Calculated properties

crystal	space group	system	theory	ΔE_sub [eV]
IrPd3Ge2Si2	#6	point defect Cu_Ge (site 1 of 2), 1-in-8 replacement	PET-OMat-S (machine-learned potential)	0.9